[DFT-PBEsol] Nb3CN2 (space group I4/mmm): bulk modulus B_0 = 322 GPa